First-principles data

ZrTiO4, (100) film, about 8 Å thick, with Se for the outermost O; GGA-PBEsol; IP 7.01 eV